According to PBE+D4, a sheet of AlBP2 has a theoretical electronic band gap of 1.8 eV.